First-principles data

According to HSE06, Ni on C's site in C in Fd-3m (charge -2, spin 1, about C3v symmetry, nucleus: C with 4 C at 1.48 to 1.56 Å, 2.51 Å from the atom with the most spin, mean of 3 alike) has an A_iso(¹³C) of 6.83 MHz, a ¹³C anisotropic hyperfine parameter b (A∥ = a + 2b) of 1.15 MHz, a Voronoi atomic spin population ρ of 0.013 electrons, a l = 0 projected spin population in the atom's PAW sphere of 0.002 electrons and a net p-electron spin within the atom's projector augmented-wave sphere of 0.005 electrons.
At the PBEsol on HSE06 geometries level, a complex of the C self-interstitial and a Si-on-C antisite in 4H-SiC (4H polytype, charge +1, spin 1/2, on the quasi-cubic site of C, about Cs symmetry, nucleus: C with 4 Si at 1.85 to 1.89 Å, 3.97 Å from the atom with the most spin, mean of 2 alike) (remark: this charge is never the stable one) shows an A_iso(¹³C) of 9.57 MHz, a ¹³C anisotropic hyperfine parameter b (A∥ = a + 2b) of 1.70 MHz and a Voronoi atomic spin population ρ of 0.016 electrons.